First-principles data

Compound, System, Functional, Remark, "Kinetic isotope effect on the reverse rate, hydrogen over deuterium (at 125 °C)", "Kinetic isotope effect on the reverse rate, hydrogen over deuterium (at 400 °C)"
Ge DB backed by three Ge atoms near the Ge(001)/GeO2 interface, "0.9 Å into the Ge from interface 1, total charge 0, reaction: Ge• + H2O → Ge-OH + H", r²SCAN + harmonic transition-state theory, "one path at one site in one model; the bonds that change differ from those named; the released atom ends up bonded, not free; may include a change elsewhere in the stack; only H's modes are counted; no tunnelling; not checked against measurements", 2.7, 1.9
Si DB backed by three Si atoms near the Si(001)/HfSiO4 interface, "0.6 Å into the Si from interface 1, the upper (001) face of Si against HfSiO4, total charge +1, reaction: Si-H → bare Si + H in a nearby bond", r²SCAN + harmonic transition-state theory, one path at one site in one model; only H's modes are counted; no tunnelling; the same calculation in HSE06 missed its lab check, 1.8, 1.6